Calculated properties

crystal	symmetry	method	contrast of the reticle's dense line/space pattern [%]	best focus (BF) difference between two pitches on the photomask [nm]
NaBa₂O	No. 67	Meep, on r²SCAN+rVV10	99.8	7.5